Simulation summary

Calculations on neutral antisite silicon on the tin sublattice (site 2 of 3) in SiSn [Imm2, #44] (30-atom supercell, Si-rich conditions) with GGA-PBEsol yield a formation enthalpy of 0.3 eV. Calculations on neutral antisite magnesium on the zinc sublattice in Mg2AgZn [Fm-3m, #225] (vs. pure elements, 32 atoms/cell) with r²SCAN yield a formation enthalpy of 0.2 eV. With r²SCAN+rVV10, we obtain for a neutral sulfur interstitial in SnGe3S2Se2 [Pm, #6] (vs. pure elements, 32 atoms/cell) a formation enthalpy of 1.0 eV. With PET-MAD-S 1.6 (machine-learned potential), we obtain for neutral antisite aluminum on the silicon sublattice in Ba3Al2Si2 [Immm, #71] (vs. pure elements, 35 atoms/cell) a formation enthalpy of 0.9 eV. With PW91, we obtain for a neutral gallium vacancy defect (6-fold site) in Mg2Ga3AlO8 [Imm2, #44] (vs. pure elements, 28 atoms/cell) (remark: doubtful: it includes the strain energy of another functional's geometry) a formation enthalpy of 8.7 eV. Calculations on neutral antisite copper on the cobalt sublattice in CoNiCu [P3m1, #156] (vs. pure elements, 27 atoms/cell) with PET-OMat-S (machine-learned potential) yield a formation enthalpy of 0.1 eV. Calculations on a neutral Sc vacancy (site 2 of 2) in Sc3AlN4 [P4/mmm] (32-atom cell, from the pure elements) with GGA-PBE (remark: doubtful: it includes the strain energy of another functional's geometry) yield a formation enthalpy of 8.7 eV. Calculations on a neutral selenium vacancy defect (site 1 of 2) in 3R-GaSe (28-atom supercell, Ga-rich conditions) with MACE-MPA-0+D3(BJ) (machine-learned potential) yield a formation enthalpy of 1.4 eV. Calculations on a neutral Ta vacancy (site 1 of 2) in TaNbN2 [Cm] (24-atom cell, from the pure elements) with GGA-PBE yield a formation enthalpy of 3.1 eV. With GGA-PBEsol, we obtain for neutral antisite aluminum on the copper sublattice (next to 7 Al and 4 Cu) in AgCu4Al5 [Cm, #8] (vs. pure elements, 30 atoms/cell) a formation enthalpy of 1.1 eV. With GGA-PBE, we obtain for a neutral single vacancy in Fe [I4/mmm, #139] ((001) biaxial strain ε = -1%, 32-atom cell, relative to the pure elements) a formation enthalpy of 2.0 eV. When Fe (Im-3m) is measured, the vacancy formation energy is 154 kJ/mol. With MACE-MPA-0 (machine-learned potential), we obtain for a neutral cobalt vacancy defect in TaNbCo4 [F-43m, #216] (vs. pure elements, 24 atoms/cell) a formation enthalpy of 2.1 eV. Calculations on a neutral Ga vacancy (site 2 of 2) in InGaAs2 [Amm2] (32-atom cell, from the pure elements) with PBE+D3 (remark: doubtful: it includes the strain energy of another functional's geometry) yield a formation enthalpy of 3.1 eV. With GGA-PBE, we obtain for neutral antisite indium on the aluminum sublattice in In3AlO6 [R3, #146] (vs. pure elements, 40 atoms/cell) a formation enthalpy of 3.8 eV. With r²SCAN+D3(BJ), we obtain for a neutral lanthanum vacancy defect in La2Al2I [P6_3/mmc, #194] (vs. pure elements, 30 atoms/cell) a formation enthalpy of 3.0 eV. With r²SCAN+rVV10, we obtain for a neutral H interstitial in Nb2CN [P3m1] (36-atom cell, from the pure elements) (remark: doubtful: it includes the strain energy of another functional's geometry) a formation enthalpy of -0.6 eV. Calculations on a neutral oxygen vacancy defect (site 7 of 8) in ZrTi3O8 [Pm, #6] (vs. pure elements, 24 atoms/cell) with GGA-PBE (remark: doubtful: it includes the strain energy of another functional's geometry) yield a formation enthalpy of 5.7 eV. Calculations on a neutral titanium vacancy defect (site 1 of 3) in HfW2Ti5C8 [C2/m, #12] (vs. pure elements, 32 atoms/cell) with r²SCAN yield a formation enthalpy of 7.1 eV. With AM05, we obtain for a neutral silicon vacancy defect (next to 1 Ge and 3 Si) in GeSi3 [P3m1, #156] (36-atom supercell at -1.5% equibiaxial strain parallel to (0001), Si-rich growth conditions) (remark: doubtful: it includes the strain energy of another functional's geometry) a formation enthalpy of 3.2 eV. Calculations on a neutral O interstitial in NaLiAsPN4 [I-4] (32-atom cell, from the pure elements) with r²SCAN+D4 yield a formation enthalpy of 0.9 eV. Calculations on a neutral yttrium interstitial in YAlO3 [R32, #155] (vs. pure elements, 40 atoms/cell) with r²SCAN+D3(BJ)-ATM (remark: doubtful: it includes the strain energy of another functional's geometry) yield a formation enthalpy of 3.2 eV. With SevenNet-l3i5+D3(BJ) (machine-learned potential), we obtain for a neutral Si vacancy in B20 CoSi [P213] (32-atom cell, Co-rich) a formation enthalpy of 0.6 eV. Calculations on a neutral nitrogen interstitial in ScInN2 [P3m1, #156] (vs. pure elements, 36 atoms/cell) with LDA (remark: doubtful: it includes the strain energy of another functional's geometry) yield a formation enthalpy of 1.7 eV. Calculations on a neutral silicon vacancy defect (site 2 of 4) in ZrTi3Si4 [Pm, #6] (vs. pure elements, 32 atoms/cell) with PET-MAD-S 1.6 (machine-learned potential) yield a formation enthalpy of 2.3 eV. With GGA-PBEsol, we obtain for a neutral P vacancy (next to 3 Al and 1 Ga) in Al7GaP4As4 [Pmm2] (32-atom cell, from the pure elements) (remark: doubtful: it includes the strain energy of another functional's geometry) a formation enthalpy of 4.1 eV. With vdW-DF-cx, we obtain for a neutral Si-on-Sn antisite (site 1 of 2) in SnGeSiN4 [Pm] (28-atom cell, from the pure elements) (remark: doubtful: it includes the strain energy of another functional's geometry) a formation enthalpy of -4.0 eV. With r²SCAN, we obtain for a neutral Ir vacancy (6-fold site) in Sc4Ir7Si6 [Im-3m] (34-atom cell, from the pure elements) a formation enthalpy of 5.7 eV. Calculations on a neutral S vacancy in a sheet of WS2 (36-atom cell, S-rich) with GGA-PBEsol yield a formation enthalpy of 3.1 eV. Calculations on a neutral interstitial nitrogen atom in PdSbSe [P2_13, #198] (vs. pure elements, 24 atoms/cell) with PET-OMat-S (machine-learned potential) yield a formation enthalpy of 2.5 eV. With r²SCAN, we obtain for a neutral sodium interstitial in NaYS2 [R-3m, #166] (vs. pure elements, 28 atoms/cell) a formation enthalpy of 1.5 eV. Calculations on neutral antisite sulfur on the molybdenum sublattice (site 2 of 2) in TiMo2ReS8 [Pmm2, #25] (vs. pure elements, 24 atoms/cell) with MACE-MPA-0 (machine-learned potential) (remark: doubtful: it includes the strain energy of another functional's geometry) yield a formation enthalpy of 4.8 eV. With GGA-PBEsol, we obtain for a neutral oxygen vacancy defect (next to 1 Ga and 3 In) in ScInGa2O6 [P-3m1, #164] (vs. pure elements, 30 atoms/cell) a formation enthalpy of 4.4 eV.